First-principles data

La/Ta co-substituted ZrO2 (monoclinic, P21/c) with cation fractions of 3.12% and 3.12%, respectively, zero external stress, random alloy modelled by one Zr30LaTaO64 SQS / HSE06 on r²SCAN+rVV10 geometries (remark: not checked against measurements) / HOMO offset relative to the polar orthorhombic Pca2_1 phase, with levels aligned at the anions: -0.04 eV / conduction-band offset relative to the polar Pca21 phase (anion-aligned): -0.12 eV
antipolar orthorhombic (Pbca) Hf0.5Zr0.5O2 with La on 6.25% of the cation sites, Al on 6.25% of the cation sites and compensating vacancies on 3.12% of the O sites, stress-free, one quasi-random Hf14Zr14La2Al2O62 cell / HSE06 on r²SCAN+rVV10 geometries (remark: not checked against measurements; the polar phase is strongly distorted) / HOMO offset relative to the polar orthorhombic Pca2_1 phase, with levels aligned at the anions: -0.02 eV / conduction-band offset relative to the polar Pca21 phase (anion-aligned): 0.10 eV